Calculated properties

formula  symmetry  system  method  result
Li3IrPd4Cd4In4  Fm-3m  (110) surface  the study of adsorption in HSE06 (starting from r2SCAN+rVV10's structures)  adsorption energy of C by HSE06 2.96 eV
Mo$_2$In$_2$C  P6$_3$/mmc, hexagonal  (0001)-oriented surface  the study of adsorption in HSE06 (starting from r2SCAN's structures)  adsorption energy of C by HSE06 3.98 eV; adsorption energy of O by HSE06 0.30 eV; adsorption energy of C less that of O by HSE06 3.68 eV
Mg$_4$Zr$_4$Ta$_2$Mo$_6$In$_2$C$_9$  C2/m, monoclinic  (001)-oriented surface  the study of adsorption in HSE06 (starting from r2SCAN's structures)  adsorption energy of C by HSE06 4.45 eV; adsorption energy of O by HSE06 -0.49 eV; adsorption energy of C less that of O by HSE06 4.94 eV